Simulation summary

According to hybrid DFT (HSE06), WAl$_{2}$O$_{6}$ [P$\bar{3}$1m, #162] has a unit-cell edge length a of 4.745 Å, a c-axis length of 4.267 Å, a mass density of 6.663 g/cm³, a ⟨d$_{NN}$⟩ of 1.896 Å and a mean Al–neighbor distance (6 nearest neighbors) of 1.893 Å. At the DFT (r2SCAN) level, Au$_{2}$RhSc [P4/mmm, #123] (+1.5% uniaxial strain parallel to [110]) shows a unit-cell edge length a of 3.971 Å, a c-axis length of 4.209 Å, a mass density of 13.56 g/cm³, a ⟨d$_{NN}$⟩ of 2.776 Å, a shortest center-to-vertex distance in the Au coordination polyhedron of 2.776 Å and a distance from Au to its farthest first-shell neighbor of 2.893 Å. According to r2SCAN+D3(BJ), PtHfSSe$_{3}$ [P3m1, #156] (at a pressure of 1.5 GPa) has a unit-cell edge length a of 3.676 Å, a c-axis length of 11.25 Å, a mass density of 8.101 g/cm³, a ⟨d$_{NN}$⟩ of 2.537 Å, a shortest center-to-vertex distance in the Se coordination polyhedron of 2.497 Å and a distance from Se to its farthest first-shell neighbor of 2.660 Å. According to DFT (r2SCAN), NbYSe$_{4}$ [C2/c, #15] (+1% (010) biaxial strain) has a unit-cell edge length a of 8.242 Å, a lattice constant b of 14.04 Å, a c-axis length of 6.506 Å, a mass density of 5.464 g/cm³, a ⟨d$_{NN}$⟩ of 2.589 Å and a shortest center-to-vertex distance in the Nb coordination polyhedron of 2.447 Å. At the DFT (r2SCAN) level, AgCuB$_{2}$S$_{2}$Se$_{2}$ [C2, #5] (+1.6% (010) biaxial strain) shows a unit-cell edge length a of 7.696 Å, a lattice constant b of 8.964 Å, a c-axis length of 5.309 Å, a mass density of 5.157 g/cm³, a ⟨d$_{NN}$⟩ of 2.110 Å and a shortest center-to-vertex distance in the B coordination polyhedron of 1.936 Å. At the DFT (r2SCAN) level, SrGeV$_{2}$O$_{8}$ [P$\bar{3}$, #147] shows a unit-cell edge length a of 5.250 Å, a c-axis length of 6.801 Å, a mass density of 3.991 g/cm³ and a ⟨d$_{NN}$⟩ of 1.792 Å. At the DFT (r2SCAN) level, tantalum trialuminide (TaAl$_{3}$) [P4/mmm, #123] shows a unit-cell edge length a of 2.783 Å, a c-axis length of 8.479 Å, a mass density of 6.622 g/cm³ and a ⟨d$_{NN}$⟩ of 2.783 Å. Experiment gives TaAl3 (I4/mmm) a density of 7.02 g/cm³ (298 K). At the DFT (r2SCAN) level, Mg2SeTe [R-3m] (+1% uniaxial strain along [1-100]) shows a unit-cell edge length a of 4.065 Å, a c-axis length of 19.75 Å, a mass density of 4.526 g/cm³, a ⟨d$_{NN}$⟩ of 2.823 Å, a shortest center-to-vertex distance in the Se coordination polyhedron of 2.790 Å and a distance from Se to its farthest first-shell neighbor of 2.818 Å. At the DFT (r2SCAN) level, Y2Ni2Ga [Immm] (-0.75% biaxial strain in the (001) plane) shows a unit-cell edge length a of 4.140 Å, a lattice constant b of 5.284 Å, a c-axis length of 8.343 Å, a mass density of 6.640 g/cm³, a ⟨d$_{NN}$⟩ of 2.637 Å and a shortest center-to-vertex distance in the Ni coordination polyhedron of 2.474 Å. According to DFT (r2SCAN), Ca$_{6}$S$_{5}$Se [C2/m, #12] (at a pressure of 2 GPa) has a unit-cell edge length a of 6.953 Å, a lattice constant b of 12.04 Å, a c-axis length of 6.952 Å, a mass density of 2.903 g/cm³, a ⟨d$_{NN}$⟩ of 2.811 Å and a shortest center-to-vertex distance in the Se coordination polyhedron of 2.882 Å. According to DFT (r2SCAN), SnGe$_{3}$Si$_{6}$ [Imm2, #44] (-1.5% (100) biaxial strain) has a unit-cell edge length a of 3.996 Å, a lattice constant b of 3.907 Å, a c-axis length of 27.71 Å, a mass density of 3.877 g/cm³, a ⟨d$_{NN}$⟩ of 2.389 Å and a shortest center-to-vertex distance in the Ge coordination polyhedron of 2.377 Å. At the HSE06+D3 level, silicon(IV) bromide (SiBr$_{4}$) [I$\bar{4}$2m, #121] shows a unit-cell edge length a of 5.936 Å, a c-axis length of 10.68 Å, a mass density of 3.068 g/cm³, a ⟨d$_{NN}$⟩ of 2.190 Å, a shortest center-to-vertex distance in the Br coordination polyhedron of 2.190 Å and a distance from Br to its farthest first-shell neighbor of 2.190 Å. When SiBr4 (phase not stated) is measured, the density is 3.292 g/cm³ (202 K). According to DFT (r2SCAN), Al$_{2}$InNAs$_{2}$ [P3m1, #156] (-1% (0001) biaxial strain) has a unit-cell edge length a of 3.820 Å, a c-axis length of 9.417 Å, a mass density of 4.641 g/cm³, a ⟨d$_{NN}$⟩ of 2.201 Å, a shortest center-to-vertex distance in the In coordination polyhedron of 2.296 Å and a distance from In to its farthest first-shell neighbor of 2.296 Å. At the DFT (r2SCAN) level, AlInN$_{2}$ [R$\bar{3}$m, #166] (at a pressure of 3 GPa) shows a unit-cell edge length a of 3.062 Å, a c-axis length of 15.22 Å, a mass density of 6.842 g/cm³, a ⟨d$_{NN}$⟩ of 2.131 Å, a shortest center-to-vertex distance in the Al coordination polyhedron of 2.082 Å and a distance from Al to its farthest first-shell neighbor of 2.082 Å. At the DFT-PBEsol level, AgSbS [C2/m, #12] (at a pressure of 3 GPa) shows a unit-cell edge length a of 6.952 Å, a lattice constant b of 4.295 Å, a c-axis length of 8.564 Å, a mass density of 6.798 g/cm³ and a ⟨d$_{NN}$⟩ of 2.483 Å. At the DFT (r2SCAN) level, Si$_{3}$GeSn$_{2}$ [Imm2, #44] shows a unit-cell edge length a of 4.123 Å, a lattice constant b of 4.132 Å, a c-axis length of 17.69 Å, a mass density of 4.345 g/cm³, a ⟨d$_{NN}$⟩ of 2.484 Å and a mean Ge–neighbor distance (4 nearest neighbors) of 2.532 Å. At the DFT (r2SCAN) level, RhIrMo$_{2}$ [P4/mmm, #123] shows a unit-cell edge length a of 3.877 Å, a c-axis length of 3.889 Å, a mass density of 13.83 g/cm³, a ⟨d$_{NN}$⟩ of 2.742 Å, a shortest center-to-vertex distance in the Mo coordination polyhedron of 2.742 Å and a distance from Mo to its farthest first-shell neighbor of 2.746 Å. At the DFT (r2SCAN) level, Mo$_{2}$MgO$_{4}$ [Fd$\bar{3}$m, #227] shows a unit-cell edge length a of 8.523 Å, a mass density of 6.013 g/cm³, a ⟨d$_{NN}$⟩ of 1.942 Å, a shortest center-to-vertex distance in the Mo coordination polyhedron of 2.115 Å and a distance from Mo to its farthest first-shell neighbor of 2.115 Å. According to r2SCAN+rVV10, PbAt$_{2}$ [P6$_{3}$mc, #186] (+1.2% uniaxial strain parallel to [11$\bar{2}$0]) has a unit-cell edge length a of 4.609 Å, a c-axis length of 14.48 Å, a mass density of 7.757 g/cm³, a ⟨d$_{NN}$⟩ of 3.312 Å, a shortest center-to-vertex distance in the Pb coordination polyhedron of 3.312 Å and a distance from Pb to its farthest first-shell neighbor of 3.317 Å. According to DFT (r2SCAN), NiTiSrAs$_{2}$ [I$\bar{4}$m2, #119] has a unit-cell edge length a of 3.966 Å, a c-axis length of 12.91 Å, a mass density of 5.626 g/cm³ and a ⟨d$_{NN}$⟩ of 2.632 Å. At the r2SCAN+D3(BJ) level, Hf$_{5}$S$_{3}$Se$_{5}$Te$_{2}$ [P3m1, #156] shows a unit-cell edge length a of 3.750 Å, a c-axis length of 31.24 Å, a mass density of 7.151 g/cm³, a ⟨d$_{NN}$⟩ of 2.653 Å, a shortest center-to-vertex distance in the Te coordination polyhedron of 2.864 Å and a distance from Te to its farthest first-shell neighbor of 2.865 Å. According to DFT (r2SCAN), Cd$_{2}$SSe [R3m, #160] has a unit-cell edge length a of 4.248 Å, a c-axis length of 20.84 Å, a mass density of 5.138 g/cm³, a ⟨d$_{NN}$⟩ of 2.575 Å, a shortest center-to-vertex distance in the S coordination polyhedron of 2.546 Å and a distance from S to its farthest first-shell neighbor of 2.575 Å. According to DFT (r2SCAN), ZnK2Cs2P2 [R-3m, rhombohedral] has a unit-cell edge length a of 6.034 Å, a c-axis length of 25.78 Å, a mass density of 2.888 g/cm³, a ⟨d$_{NN}$⟩ of 2.882 Å, a shortest center-to-vertex distance in the P coordination polyhedron of 2.199 Å and a distance from P to its farthest first-shell neighbor of 2.199 Å. At the HSE06+D3 level, scandium sesquiselenide (Sc$_{2}$Se$_{3}$) [R$\bar{3}$m, #166] shows a unit-cell edge length a of 3.856 Å, a c-axis length of 28.57 Å, a mass density of 4.425 g/cm³ and a ⟨d$_{NN}$⟩ of 2.645 Å. When Sc2Se3 (Sc2S3 type, orthorhombic, Fddd) is measured, the density is 4.55 g/cm³ (298 K).